Compound  Symmetry  System  Functional  Total energy per atom referenced to zero strain [meV atom⁻¹]  Average in-plane stress (σxx + σyy)/2 (tensile > 0) [GPa]
orthorhombic Ga4P2AsSb  Pmm2  (100) biaxial strain, ε = -1%  PBE  2.300  -1.448